Computed values

r²SCAN+rVV10 predicts that a neutral O vacancy (next to 1 Ni) in Ba2NiO4 in I4/mmm (35-atom cell, from the pure elements) has a ΔEf of 0.67 eV. r²SCAN gives tetragonal AgSn₄Sb₅(110) in I4/mmm (12.0-Å-thick slab) a nearest-neighbor distance averaged over all atoms of 2.898 Å, a distance between the top and bottom atomic planes of the slab of 10.09 Å and a shortest interatomic distance of 2.730 Å. PET-OMAD-S (machine-learned potential) predicts that a P-for-Te substitution (P_Te) in cubic CuSbTe in P2₁3 (1 out of 8) has an energy of substitution of 0.45 eV. GGA-PBEsol gives tetragonal CaNi₄Si₂ in I4/mcm a density of states within about 0.4 eV of the Fermi energy of 0.605 states/eV per atom, a Hill shear modulus of 46.30 GPa, a Hill Young's modulus EH of 126.4 GPa, a single-crystal elastic constant C11 of 229.5 GPa, a single-crystal elastic constant C12 of 90.76 GPa and a single-crystal elastic constant C13 of 121.8 GPa. MS0 predicts that rhombohedral Li₂MgCoF₆ in R3 has a maximum site-projected spin moment of 2.781 μ_B. r²SCAN gives a neutral vanadium-site vacancy (v_V) in monoclinic Ta₂VO₆ in C2/m (supercell size: 36 atoms) a maximum site-projected spin moment of 2.263 μ_B. HSE06+D3(BJ) gives an atomically thin sheet of rhombohedral Zr₃VTe₈ in R3̄m (1 layer thick) (remark: doubtful) an E_vac − EF of 5.48 eV. HISS predicts that monoclinic Au₅Ag₂(100) in C2/c (12.8-Å-thick slab) has a computed Eg of 0.00 eV. r²SCAN predicts that the (110) surface of TiAuCuIn in F-43m (6.8 Å film) has an E_vac − EF of 4.63 eV. GGA-PBEsol gives a Hf-for-Pu substitution (Hf_Pu) in rock-salt plutonium monoselenide (1 out of 16) a density of states within about 0.4 eV of the Fermi energy of 2.835 states/eV per atom, a near-EF spin polarization of 89.74 %, a total spin moment per cell of 85.41 μ_B and a maximum site-projected spin moment of 5.049 μ_B. GGA-PBEsol predicts that rhombohedral Sc₃Rh₄Ga in R3̄m has a density of states within about 0.4 eV of the Fermi energy of 0.328 states/eV per atom. HSE predicts that a Cd-for-Ga substitution (Cd_Ga) in triclinic MgGa in P1̄ (1 out of 16) has a density of states within about 0.4 eV of the Fermi energy of 0.283 states/eV per atom. GGA-PBEsol predicts that a Sc-for-Ti substitution (Sc_Ti) in cubic LiTiFePt in F4̄3m (1 out of 8) has a density of states within about 0.4 eV of the Fermi energy of 1.020 states/eV per atom, a near-EF spin polarization of -52.76 % and a maximum site-projected spin moment of 1.009 μ_B. GGA-PBEsol predicts that a neutral Ga-site vacancy (V_Ga) (next to 1 As and 3 P) in rhombohedral In₃Ga₄P₄As₃ in R3m (vs. pure elements, 42 atoms/cell) (remark: doubtful) has a ΔEf of 3.89 eV. BEEF-vdW predicts that tetragonal FeRh₂Pt in P4/mmm has a density of states within about 0.4 eV of the Fermi energy of 0.955 states/eV per atom, a near-EF spin polarization of 0.65 % and a maximum site-projected spin moment of 3.111 μ_B. HSE12s predicts that hexagonal Y₆PdBi₂(101̄0) in P6̄2m (21.7-Å-thick slab) has an E_vac − EF of 2.94 eV. HSEsol predicts that a neutral Bi-site vacancy (V_Bi) (site 1 of 2) in trigonal RbKSn₂Bi₂ in P3m1 (supercell size: 24 atoms) (remark: doubtful) has a total spin moment per cell of 0.998 μ_B. PET-OMat-S (machine-learned potential) gives hexagonal SrHg₃(0001) in P6₃/mmc (5.1-Å-thick slab) a surface formation energy of 0.36 J/m2. GGA-PBEsol gives rhombohedral Pb₂ScBiO₆ in R3̄ a V/N of 14.0 Å3/atom. r²SCAN+D3(BJ)-ATM predicts that the (101) surface of NaAlH4 in I41/a (4.5 Å film) has an IP of 6.76 eV. MACE-MPA-0 (machine-learned potential) predicts that rhombohedral ZrTa₂WC₄ in R3m (remark: without LO-TO splitting) has a highest optical phonon frequency at Γ of 661 cm⁻¹. HSEsol gives orthorhombic CsK₂CdF₅ in Immm a computed Eg of 6.24 eV. HSE12s gives orthorhombic MgVO₃(010) in Cmcm (10.1-Å-thick slab) a computed Eg of 4.66 eV. HSE gives a neutral Tl vacancy (site 2 of 2) in Tl2BiAsTe4 in P2/m (32-atom cell, from the pure elements) (remark: doubtful: it includes the strain energy of another functional's geometry) a ΔEf of 1.03 eV.